With HSE06, intrinsic part, bands filled at 300 K, we obtain for Ta₅Al₃C (P6₃/mcm, #193) a spin-Hall conductivity (SHC) at the HSE06 level of -1547 ħ/e S/cm and a HSE06 intrinsic SHC for a spin current polarized along its flow direction of 460 ħ/e S/cm.

Calculations on HfNbP (Pnma, #62) with HSE06, intrinsic part, bands filled at 300 K yield a spin-Hall conductivity (SHC) at the HSE06 level of -941 ħ/e S/cm and a HSE06 intrinsic SHC for a spin current polarized along its flow direction of 195 ħ/e S/cm.